{"formula": "Y8Cu7MgO20", "sg": "P1", "xc": "r²SCAN shifted to the HSE06 gap", "photon energy hν at the 1 per micron onset of direct absorption [eV]": 3.56, "calculated onset energy in excess of the band gap E_g [eV]": 0.40, "photon energy hν at the 10 per micron onset of direct absorption [eV]": 4.27, "linear absorption coefficient (direct transitions, 589 nm) [per μm]": 0.00, "η_max of an ideal 0.5 μm thick solar cell (direct transitions only) [%]": 1.6}
{"formula": "C18H15ClN2O2S", "sg": "No. 2", "xc": "r²SCAN+rVV10 shifted to the HSE06 gap", "photon energy hν at the 1 per micron onset of direct absorption [eV]": 3.87, "calculated onset energy in excess of the band gap E_g [eV]": 0.07, "photon energy hν at the 10 per micron onset of direct absorption [eV]": 3.90, "linear absorption coefficient (direct transitions, 589 nm) [per μm]": 0.00, "η_max of an ideal 0.5 μm thick solar cell (direct transitions only) [%]": 0.1}
{"formula": "GdBrF2", "sg": "R-3m", "xc": "r²SCAN+rVV10 shifted to the HSE06 gap", "photon energy hν at the 1 per micron onset of direct absorption [eV]": 6.11, "calculated onset energy in excess of the band gap E_g [eV]": 0.02, "photon energy hν at the 10 per micron onset of direct absorption [eV]": 6.37, "linear absorption coefficient (direct transitions, 589 nm) [per μm]": 0.00, "η_max of an ideal 0.5 μm thick solar cell (direct transitions only) [%]": 0.0}
{"formula": "Na8GeSi6O18", "sg": "No. 166", "xc": "r²SCAN shifted to the HSE06 gap", "photon energy hν at the 1 per micron onset of direct absorption [eV]": 6.57, "calculated onset energy in excess of the band gap E_g [eV]": 0.39, "photon energy hν at the 10 per micron onset of direct absorption [eV]": 7.62, "linear absorption coefficient (direct transitions, 589 nm) [per μm]": 0.00, "η_max of an ideal 0.5 μm thick solar cell (direct transitions only) [%]": 0.0}